formula & symmetry & method & permittivity at 633 nm (ε1) & permittivity at 633 nm (ε2) \\
\hline
Sc8P3Se4S & R-3m & DFT-r2SCAN & 2.5 & 4.6 \\
Sc2Zn2Sn & P4/mbm & DFT-r2SCAN & -0.29 & 23 \\
Ca2In3Sn4 & C2/m & DFT-r2SCAN & -24 & 28 \\
NiRhPdPt & I-4m2 & DFT-r2SCAN & -21 & 30 \\